crystal	symmetry	functional	formation energy from the elements [eV atom⁻¹]
intermetallic HfTi2	#12	PET-MAD-S 1.6 (machine-learned potential)	0.12